Simulation summary

formula, case, method, remark, Cl-Hf distance at the transition state (a bond that the reaction forms) [Å], C-O distance at the transition state (a bond that the reaction forms) [Å], C-Cl distance at the transition state (a bond that the reaction breaks) [Å], lower bound on the transition state's imaginary frequency [cm-1]
bare (-111) surface of monoclinic HfO2, "ligand transfer O* + COCl2 → O-COCl* + Cl*, which hands Cl to a top Hf atom (originally bonded to 6 O), 1.31 nm² cell", r2SCAN+rVV10, the saddle may be that of another motion, 3.35, 2.32, 1.75, 99